Simulation summary

* one Cl atom replacing one O atom in a-InGaZnO4, at an O site originally bonded to Ga at 1.86 Å, Zn at 1.97 Å, In at 2.21 Å: HISS (remark: a learned potential made the glass; not checked against measurements; one site in one model) reaction energy of filling the O vacancy (negative if favourable) (from ½Cl2, charge 0 when empty and +1 when filled, Fermi level at the conduction band minimum) -1.62 eV, reaction energy of filling the O vacancy (negative if favourable) (from ½Cl2, charge +2 when empty and +1 when filled, Fermi level at the conduction band minimum) -2.37 eV